DFT results

HSE12 run on PdCuBr₆ (#12), two-dimensional structure, thickness 1 layer finished: ionization potential (IP) = 7.28 eV
DFT (r2SCAN) run on In₅N₂P₃(010) surface (#8), film thickness 7.8 Å finished: ionization potential (IP) = 5.42 eV